According to HSE06 (partly with r2SCAN force constants) + T-matrix, Sc on Sn's site in rutile SnO2 (P42/mnm) (charge -1) (remark: not checked against measurements; the defect's scattering is probably a little low; a charged defect's resonance can depend on the cell's size) has a lowest resonant phonon-scattering frequency (sharp or broad, from the scattering phase shifts) of 4.3 THz.
According to PBEsol (partly with r2SCAN force constants) + T-matrix, a beryllium-on-silicon substitution (BeSi) in zinc-blende silicon carbide (charge -1, 1 unpaired electron) (remark: not checked against measurements; the defect's scattering is probably a little low; a charged defect's resonance can depend on the cell's size; leaves out scattering by the defect's spin or reorientation; from a small supercell, whose images affect the defect strongly; sensitive to a small gap between the defect's levels) has a lowest resonant phonon-scattering frequency (sharp or broad, from the scattering phase shifts) of 12 THz.
At the r2SCAN + T-matrix level, an arsenic-on-indium substitution (AsIn) in indium gallium zinc oxide (R3m, no. 160) (ordered model, charge +2) (remark: not checked against measurements; the defect's scattering is probably a little low; a charged defect's resonance can depend on the cell's size; the real, disordered material conducts heat much less well) shows a lowest resonant phonon-scattering frequency (sharp or broad, from the scattering phase shifts) of 2.5 THz.
According to PBEsol (partly with r2SCAN force constants) + T-matrix, Ni on Mg's site in MgO (Fm-3m) (charge +2) (remark: not checked against measurements; the defect's scattering is probably a little low; a charged defect's resonance can depend on the cell's size) has a lowest resonant phonon-scattering frequency (sharp or broad, from the scattering phase shifts) of 12 THz.
At the r2SCAN + T-matrix level, a carbon-on-gallium substitution (CGa) in monoclinic gallium oxide (tetrahedral Ga site, charge +1, C relaxed off the site) (remark: not checked against measurements; the defect's scattering is probably a little low; a charged defect's resonance can depend on the cell's size) shows a lowest resonant phonon-scattering frequency (sharp or broad, from the scattering phase shifts) of 3.6 THz.
At the r2SCAN + T-matrix level, boron on a lattice site (BSi) in c-silicon (charge -1) (remark: not checked against measurements) shows a lowest resonant phonon-scattering frequency (sharp or broad, from the scattering phase shifts) of 7.0 THz.
According to r2SCAN + T-matrix, interstitial magnesium (Mg_i) in monoclinic hafnium oxide (charge +2) (remark: not checked against measurements; the defect's scattering is probably a little low; a charged defect's resonance can depend on the cell's size; the host's anharmonic force constants fit less well than usual) has a lowest resonant phonon-scattering frequency (sharp or broad, from the scattering phase shifts) of 2.6 THz.